HISS run on tetragonal SnC5Si2 (space group I-4, #82) finished: calculated lowest direct bandgap = 2.215 eV
SevenNet-0 (machine-learned potential) run on cubic CaTeF6 (space group Fm-3m, #225) finished: average volume per atom = 20.8 Å^3/atom